{"formula": "hydroxylated α-cristobalite SiO2(101) (single silanols, 4.9 OH/nm²)", "case": "band of the Ru-C stretch of CH bonded to two C and Ru (one mode per cell) at the reacting site before the step O-Ru(C5H5)* + H2O → O-Ru(OH)* + CpH (earlier: RuCp2 binds at O-H and loses Cp as CpH), 1.6 nm² surface cell", "xc": "r²SCAN+rVV10", "average bond length for the stretching mode [Å]": 2.084, "Cartesian force constant of the bonded pair projected onto the bond axis [eV/Å²]": 9.8}
{"formula": "fluorinated monoclinic HfO2(001) surface with 7.6 bridging F atoms per nm²", "case": "surface Hf atom (bonded to 4 O and 2 F, and to O of the adsorbate; 1.1 Å below the adsorbate-free surface's top heavy atom; one of 2 alike) beside intact adsorbed Mo(CO)6, adsorption density 0.95 nm⁻²", "xc": "r²SCAN+rVV10", "remark": "one of several forms of this termination; the surface is metastable, as it has a lower form", "minimum bond distance r_min(Hf–O) [Å]": 1.93, "distance from Hf to its farthest bonded O neighbor [Å]": 2.19, "minimum bond distance r_min(Hf–F) [Å]": 2.11, "distance from Hf to its farthest bonded F neighbor [Å]": 2.15, "Hf–O bond length to the adsorbate [Å]": 2.55}